LAK on r²SCAN geometries predicts that an In atom (bonded to 6 O; 3.62 Å from the defect) at an O vacancy holding one H (charge +1; as H on metal; the missing O was bonded to 2 Ga and 1 Zn; nearest metals Ga at 1.8 Å, Zn at 2.0 Å, Ga at 2.8 Å, Zn at 3.2 Å and In at 3.3 Å) in amorphous-phase InGaZnO4 (remark: such values missed their lab check, which had only other elements; a learned potential made the glass) has a QCC C_Q for In-115 of -235 MHz.
CCSD(T)//PBE0-D3(BJ) gives the gas-phase reaction AlMe2(acac) → AlMe2 + acac (acac: acetylacetonato) (remark: not checked against measurements) a ΔH_diss(298 K) of the bond of 575.3 kJ/mol.
HSE06 hybrid DFT gives a H_{i} center in Pb2ZrTiO6 (PZT 50/50) in R3m, no. 160 (remark: a lower state may be missing; a charge may not be stable; the host's gap is unsure) a (0/+) donor level above the valence band of 3.26 eV, a (0/+) donor level below the conduction band of 0.67 eV, a (-/0) acceptor level above the valence band of 3.30 eV and a (-/0) acceptor level below the conduction band of 0.63 eV.
rev-vdW-DF2 predicts that the band of the Hf-O stretch of OH bonded to Hf (mixed with the bend of OH bonded to Hf; the 2nd highest in wavenumber of 3 such; one mode per cell) at the reacting site before the step Hf-O-H* + ZrCl4 → Hf-O-ZrCl3* + HCl (earlier: HfCl4 binds at O-H and loses Cl as HCl, then H2O replaces the grafted group's Cl with OH, releasing HCl (three times)) on SiO2(101) (α-cristobalite, 4.9 single silanols/nm²) (slab model with a cell area of 1.6 nm²) (remark: not checked against measurements; less sure, as it couples to atoms that were held) has an infrared intensity per cell for polarization perpendicular to the surface of 1.0 km/mol.
rev-vdW-DF2 gives SiH2I2 adsorbed on Mo(111) (remark: some starts fell apart, so it may be short-lived) a shortest I–Mo bond length between adsorbate and surface of 2.85 Å, a shortest H–Mo bond length between adsorbate and surface of 2.14 Å, an I–Si bond distance in the adsorbate of 2.56 Å and a longest Si-H bond length in the adsorbate of 1.54 Å.
r²SCAN-D4/SMD//B3LYP-D4 predicts that Ga-As bond breaking by HBr(aq) in GaAs modeled as a GaCl2(H2O)-AsH2 cluster (3 more waters included explicitly, 1 mol dm⁻³ etchant with its components already associated, metal first takes up the new ligand) (remark: this method missed its lab check; in ωB97M-V/SMD it lies below a neighboring minimum, so is no barrier from that side; includes the metal's uptake of water; the metal may hold too few waters) has a ΔG‡ for Ga-As bond cleavage via TS3 measured from the separated reactants at 25 °C of 10.1 kJ/mol.
rev-vdW-DF2//r²SCAN+rVV10 gives the reaction Al* + 3 F* + 2 Ga(NMe2)3(g) → Al vacancy + AlF(NMe2)2(g) + 2 GaF(NMe2)2(g) at a top Al atom (originally bonded to 5 F) on α-AlF3(01-12) at its fivefold site (1.92 nm² cell) (remark: r2SCAN+rVV10 missed its lab check on which materials etch) an overall ΔE per removed atom of 5.28 eV.
TASK on r²SCAN+rVV10 geometries gives a shorted PbTiO3 FeCAP (P4mm phase, (001) orientation) with SrO-terminated SrMoO3(001) on both sides (ferroelectric thickness 17 cation layers, TiO2 terminal planes, cubic perovskite SrMoO3 contacts strained to match the film, ideally abrupt interfaces, one domain) (remark: not checked against measurements; sensitive to the k-mesh; carriers spilled into the film in r2SCAN+rVV10, so barriers and fields reflect a pinned band edge, not the interface) an out-of-plane electric field E_z inside the film (negative if antiparallel to P) of -4.0 MV/cm.